[PBEsol] Rb4IrO4 (C2/m), neutral Rb vacancy (4-fold site), 36-atom cell (remark: doubtful): total spin moment ms of the cell = 5.069 μ_B, max. atomic spin moment ms = 1.237 μ_B
[optB88-vdW] Al2 Sr1 Te4 (Cccm), neutral Al on the Te site (site 2 of 2), 28-atom cell: total spin moment ms of the cell = 1 μ_B, max. atomic spin moment ms = 0.116 μ_B